Simulation summary

## S substituting for Ru at the Σ3 (111)[11̄0] symmetric tilt grain boundary in CsCl-type RuAl, areal solute density 6.49 atoms/nm²
PBEsol + Landauer transport results
remark: the same calculation in r2SCAN missed its lab check on pure metals' clean boundaries; the solute changed the boundary's structure; the functionals differ widely on the added resistance; may not be converged
specific resistance added to the clean boundary's: -0.1 fΩ m²
specific resistance: 1.40 fΩ m²
mean electron reflection probability: 65.9 %
Landauer conductance per area: 0.4721 ×10¹⁵ S/m²

## W_3 cluster on α-cristobalite SiO₂(101) with 4.9 single silanols per nm², most stable configuration found, no reaction with the surface
r²SCAN+rVV10 results
remark: this method missed its lab check; rests on an intact structure that is metastable against reacting with the surface
binding energy per atom against isolated adatoms (positive if bound): 3.07 eV
energy per atom relative to the bulk metal: 5.05 eV
binding energy per atom against free atoms (positive if bound): 3.31 eV

## [Ni(C₂H₃N₃)(H₂O)₅]²⁺(aq) + C₂H₃N₃(aq) ⇌ [Ni(C₂H₃N₃)₂(H₂O)₄]²⁺(aq) + H₂O, ligand, in any protonation state: 1,2,4-triazole
PBE0-D3(BJ)/SMD//B3LYP-D4 with no outer waters results
remark: the same calculation in ωB97M-V/SMD missed its lab check; the method's mean absolute error on like measurements is 8.8 log units
log10 of the binding constant at 25 °C: 2.2

## 3-hexyne adsorbed on hydroxylated monoclinic HfO2(-111), with 2.3 terminal OH and 2.3 bridging OH per nm², molecular adsorbate, areal density 0.76 nm⁻²
RPBE-D3//r²SCAN+rVV10 results
remark: not checked against measurements
adsorption energy (negative if bound): -0.86 eV

## Cl substituting for Rh at the Σ5 (310)[001] symmetric tilt grain boundary in CsCl-type RhAl, one solute atom per 0.84 nm²
r²SCAN results
remark: not checked against measurements
Rice-Wang change in the work of separation per solute atom (negative if embrittling) (solute at its most stable site on either fracture surface): -4.32 eV
change in the work of separation per area (solute at its most stable site on either fracture surface): -0.82 J/m²
free-surface segregation energy from a substitutional site in bulk RhAl (negative if bound) (solute at its most stable site on either fracture surface): -6.89 eV

## gaseous GeFI⁻, doublet, anion of: fluoroiodogermylene
ωB97X-D3(BJ) results
harmonic wavenumber (mode 1 of 3 in ascending order): 127 cm-1
harmonic wavenumber (mode 2 of 3 in ascending order): 196 cm-1
harmonic wavenumber (mode 3 of 3 in ascending order): 554 cm-1

## neutral Zr atom interacting with a neutral Ru atom in vacuum, lowest-energy electronic solution found, head-on encounter, energy as ECM
scalar-relativistic ωB97M-V results
remark: not checked against measurements
distance of closest approach (at 1000 eV): 0.670 Å
distance of closest approach (at 3000 eV): 0.4752 Å

## pristine Ru(0001) slab, band of the up-and-down vibration of H bonded to three Ru (one mode per cell) at the reacting site before the step Cl* + H* → HCl (earlier: HCl dissociates at a bond to H), 1.0 nm² surface cell
rev-vdW-DF2 results
remark: not checked against measurements
infrared intensity (per cell, field normal to the surface): 0.3 km/mol

## amorphous In-Ga oxide (In:Ga = 1:1), Ga atom (neighbours O at 1.86, 1.93, 1.93, 1.94 and 2.01 Å; nearest metal In at 2.98 Å), defect-free, quenched sample 2
r²SCAN ΔSCF results
remark: not checked against measurements; a learned potential made the glass
core-level Ga 2p binding-energy shift (relative to its element's mean in the defect-free film): -0.33 eV

## Ti_Ni substitutional defect at the (110) twin boundary in MnP-type NiSi, substitutional at the most compressed Ni site, one solute per 0.68 nm²
r²SCAN results
remark: not checked against measurements
segregation energy from a substitutional site in bulk NiSi (negative if bound): -0.13 eV

## clean Cu(111) vs. amorphous SiO₂ with 4.1 OH/nm², initial uptake of (cyclopentadienyl)tris(dimethylamido)hafnium after the inhibitor (dimethylamino)trimethylsilane (100 Pa; a full layer wherever it stays), precursor supplied at 10 Pa
transition-state theory on optB88-vdW//r²SCAN+rVV10 (no better than guessing on published processes) results
remark: r2SCAN+rVV10 missed its lab check on sticking probabilities; first steps on ideal surfaces, not a film's selectivity; one patch of a glass that a learned potential made; the slab has a lower form; this approach missed its lab check on selectivity; uptake on Cu(111) may be too high; uptake on SiO2 is rough
log10 of the uptake rate on Cu(111) over that on SiO2 (150 °C): 27.2
log10 of the uptake rate on Cu(111) over that on SiO2 (250 °C): 23.0

## Si(100)-(2×1)-H with singly H-terminated dimer atoms, reaction Si-H* + SiMe3(NEt2) → Si-SiMe3* + HNEt2 (ligand exchange on a hydrogen-ended surface), 1.18 nm² supercell
rev-vdW-DF2//r²SCAN+rVV10 results
remark: not checked against measurements
activation barrier (from the adsorbed state): 1.17 eV
transition-state energy (relative to the separated reactants): 0.62 eV
reverse barrier (from the adsorbed products): 0.95 eV
overall barrier (largest rise from any state to a later one, desorption included): 1.17 eV

## intermediate in the aqueous oxidation of the Si-Si bond of SiF3-SiH3 (a cluster model of silicon) by peracetic acid, 3 further explicit waters, etchant at 1 mol/L, multistep oxidation; at this point: adduct
B3LYP-D4/C-PCM results
Si-Si distance (bond to the leaving group): 2.358 Å
Si-O distance (new bond): 1.808 Å
angle between the new bond and the bond to the leaving group: 87 degrees

## α-alumina (R3̄c, No. 167), Cr at the Al position, neutral charge state, spin magnetic moment 3 μB
r²SCAN results
displacement of Cr from the lattice site: 0.03 Å

## bare AlN(10-10), band of the rock of CH3 bonded to N (the 3rd highest in wavenumber of 4 such; one mode per cell) at the reacting site after the step SiMe3(NMe2) → SiMe3* + NMe2*, 0.9 nm² surface cell
r²SCAN+rVV10 results
remark: not checked against measurements; the product may have lower forms
infrared intensity (per cell, field normal to the surface): 0.0 km/mol

## a-InGaZnO₄, Ga atom (with a share of the trapped electrons; neighbours O at 1.87, 1.89 and 1.96 Å; nearest metal In at 2.63 Å; 1.69 Å from the defect) at an O vacancy (charge 0; the missing O was bonded to 2 In and 1 Ga; nearest metals Ga at 1.7 Å, In at 1.9 Å, In at 2.7 Å, In at 3.5 Å and In at 3.6 Å)
r²SCAN results
remark: such values missed their lab check; a learned potential made the glass
quadrupole coupling C_Q of ⁷¹Ga: 18.6 MHz
field-gradient asymmetry η: 0.29

## amorphous In-Ga-Zn oxide (In:Ga:Zn = 1:3:6), Ga atom (bonded to 4 O; 3.58 Å from the defect) at interstitial H (charge -1; as H on metal; nearest metals Zn at 1.7 Å, Zn at 1.7 Å, Zn at 2.9 Å, Ga at 3.0 Å and Zn at 3.3 Å)
HSE06 on r²SCAN geometries results
remark: such values missed their lab check; a learned potential made the glass; usually not the lowest form at this charge; includes a lasting rearrangement of the glass
quadrupole coupling C_Q of ⁷¹Ga: 22.7 MHz

## Ni₂LaSi₂ (I4/mmm, No. 139), at the r2SCAN equilibrium geometry
r²SCAN results
mean Fermi velocity: 5.05 ×10⁵ m/s

## amorphous InZnO_x (In/Zn = 2/1), 12 non-hydroxyl O atoms (those within 4 Å of the defect) at interstitial H (charge +1; as a hydroxyl; nearest metals In at 2.6 Å, Zn at 2.6 Å, In at 2.7 Å, In at 3.1 Å and In at 3.2 Å)
r²SCAN results
remark: not checked against measurements; a learned potential made the glass; includes a lasting rearrangement of the glass; without the cell's charged background, about 0.2 eV higher per unit of positive charge
mean initial-state O 1s binding-energy shift (relative to the same atoms without the defect): 0.12 eV

## hafnium monosilicide (HfSi) (Pnma, No. 62), jump of one matrix silicon atom into an adjacent vacant silicon site, jump vector (0.5, 0, -0.22) in fractional coordinates, jump length 3.63 Å
r²SCAN results
remark: not checked against measurements
energy barrier: 3.53 eV

## IrF₆(a) + BH₂(a) → IrF₅(a) + BH₂F(a) on an Ir(211) surface
harmonic transition-state theory on r²SCAN+rVV10//rev-vdW-DF2 results
remark: the same calculation in rev-vdW-DF2 missed its lab check on barriers; a bond is so stretched that an adsorbate may be little more than its pieces; DFT didn't follow the whole path; further bonds break past the saddle
log10 of the backward rate constant in s⁻¹ (300 °C, per site at unit coverages): -5.5

## the gas-phase dissociative electron attachment e⁻ + WF3(OH) → WF2(OH) + F⁻
CCSD(T)//ωB97X-D3(BJ) results
remark: not checked against measurements; a ground state's spin is unsure
thermochemical threshold energy at 0 K: 2.17 eV

## surface reaction TiF₄* + AlH₃* → AlH₃F* + TiF₃* on the Al-terminated γ-TiAl(110) surface
harmonic transition-state theory on r²SCAN+rVV10//rev-vdW-DF2 results
remark: the same calculation in rev-vdW-DF2 missed its lab check on barriers; a bond is so stretched that an adsorbate may be little more than its pieces; the energy of spin polarization is rev-vdW-DF2's; the slab's lower magnetic state isn't used
log10 of the backward rate constant in s⁻¹ (300 °C, per site at unit coverages): 9.5

## monoclinic zirconia, pair made of Si at the Zr position and F at the O position, charge +1, on the O site with 3 Zr at 2.05 to 2.16 Å, atom: O with 1 Si at 1.78 Å and 3 Zr at 2.23 to 2.78 Å, 1.8 Å from the defect
r²SCAN ΔSCF results
remark: such values missed their lab check
core-level O 1s binding-energy shift (relative to the same site in the perfect crystal): 0.28 eV
core-level O 1s binding-energy shift (relative to the mean over O's sites in the perfect crystal): 0.51 eV
initial-state part of the O 1s shift (relative to the same site in the perfect crystal): 0.14 eV
final-state (screening) part of the O 1s shift (relative to the same site in the perfect crystal): 0.14 eV

## the aqueous cleavage of the Ti-O bond of Ti(OH)3-OTi(OH)3 (a cluster model of TiO2) by HF with H3O⁺, 3 further explicit waters, etchant at 1 mol/L, its parts already together, a path on which the metal first binds the new group
ωB97M-V/C-PCM//B3LYP-D4 results
remark: this method missed its lab check; the change with temperature is unreliable; the metal has fewer neighbors than in many solids, so may react far more easily than its film; the metal may hold too few waters; ωB97M-V's barriers on metals are below measured ones; forms with a further bridge, which can be much lower, were left out
log10 of the Eyring rate per bond in s⁻¹ (80 °C, 1 mol/L of preassociated etchant): 4.3

## pre-reactive complex for the protonolysis reaction TaI₅ + N₂H₄ → Ta(NH₂NH)I₄ + HI in the gas phase, S = 0
ωB97X-D3(BJ) results
entropy at 298 K and 1 bar relative to the separated reactants: -182.5 J/(mol K)
total Hirshfeld charge on the first reactant's atoms: -0.45 e

## a-Si₃N₄ slab terminated by NH₂ (4.3 nm⁻²) and NH (4.3 nm⁻²), reaction SiMe2Cl2 → SiC2H6Cl* + Cl* (SiMe2Cl2 = dichlorodimethylsilane), at a gas pressure of 10 Pa, in a 1.16 nm² simulation cell
transition-state theory on rev-vdW-DF2//r²SCAN+rVV10 results
remark: this method missed its lab check on sticking probabilities; its edge-sharing tetrahedra may be unusually reactive; one patch of a glass that a learned potential made; the product can fall back, so it assumes a further step that takes 1 s; the slab has a lower form; with estimated vibrations
log10 of the net rate per site in s⁻¹, ignoring competing reactions (150 °C): -5.3
log10 of the net rate per site in s⁻¹, ignoring competing reactions (250 °C): -6.8
log10 of the net rate per site in s⁻¹, ignoring competing reactions (350 °C): -7.9
log10 of the net rate per site in s⁻¹, ignoring competing reactions (450 °C): -8.7

## gaseous TeI⁻, singlet, anion of: tellurium monoiodide
ωB97X-D3(BJ) results
zero-point energy: 0.013 eV
harmonic wavenumber: 206 cm-1

## the C11b MoSi2(110) / 11.3 Cl atoms per nm² / C11b MoSi2(110) junction, listed from the bottom up, close-packed rows parallel
r²SCAN + Landauer transport results
remark: this method missed its lab check on sharp joins of pure metals; an idealized interface; sensitive to the cell, as the crystal has few channels
specific resistance: 131 fΩ m²
mean electron reflection probability: 93.7 %
Landauer conductance per area: 0.007129 ×10¹⁵ S/m²

## SiO₂/4H-SiC (polar faces, model 3), C atom (bonded to 3 Si at 1.78 to 1.79 Å; 0.0 Å from the defect's centre; 0.8 Å into the 4H-SiC from the interface at the C face (000-1) of 4H-SiC) at a C dangling bond (backed by three Si) (charge -1; 0.8 Å into the 4H-SiC from the interface at the C face (000-1) of 4H-SiC) in a stack
HSE results
remark: one small model of the interface
intrinsic-atomic-orbital (IAO) charge of C (ground state): -1.20 e

## aqueous reaction of H₃PO₄ with Si(NH₂)₃–NH₂ (a molecular model of silicon nitride) to cleave the Si–N linkage, microsolvated by 3 extra waters, 1 mol/L etchant, associative route
LC-ωPBE-D3(BJ)/SMD//B3LYP-D4 results
remark: this method missed its lab check
Gibbs energy of the third transition state relative to the separated reactants (Si-O forms, 25 °C): -51.9 kJ/mol
Gibbs energy of the fourth intermediate relative to the separated reactants (adduct, 25 °C): -89.9 kJ/mol
Gibbs energy of the fourth transition state relative to the separated reactants (Si-N breaks, 25 °C): -51.3 kJ/mol
Gibbs energy of the product complex relative to the separated reactants (25 °C): -90.2 kJ/mol

## AlMo₃ (Pm3̄n, No. 223), Ni at the Al position
LAK + defect scattering theory results
remark: not checked against measurements
residual resistivity in the dilute limit: 14.7 μΩ cm per at.%